Calculated properties

crystal	space group	system	method	remark	result
Nb3MoCo8	No. 115	under 3 GPa	DFT-LDA	-	density of states within about 0.4 eV of the Fermi level 1.638 states/eV per atom; largest spin moment on one atom 0.000 μB
Co2NiAg	No. 156	-	GGA-PBEsol	-	density of states within about 0.2 eV of the Fermi level 1.077 states/eV per atom; spin polarisation near the Fermi level -69.40 %; largest spin moment on one atom 1.674 μB
GeSb2Se2Te2	I-4m2	at 4 GPa	r²SCAN	-	lattice constant a 5.808 Å; lattice constant c 11.03 Å; density 6.512 g/cm³; mean distance to the nearest neighbour 2.811 Å; shortest distance from Se to its first shell of neighbours 2.711 Å; longest distance from Se to its first shell of neighbours 2.904 Å
TaGe	No. 194	-	PW91	doubtful: it includes the strain energy of another functional's geometry	formation energy 0.36 eV per atom
ZnC2Se2	No. 7	ε_biax = -1.2% in the (010) plane	GGA-PBEsol	-	theoretical band gap 0.00 eV
WZr2TiSi4	No. 6	-	SevenNet-0 (machine-learned potential)	-	lowest optical phonon at the zone centre (negative if imaginary) 86.45 cm⁻¹
ordered In0.5Ga0.5P0.5Sb0.5	No. 156	fixed InGaAsSb cell	DFT-LDA	without LO-TO splitting	highest zone-center phonon frequency 296 cm⁻¹
BaAl2SnO6	No. 121	-	revTPSS	-	volume 11.0 Å³ per atom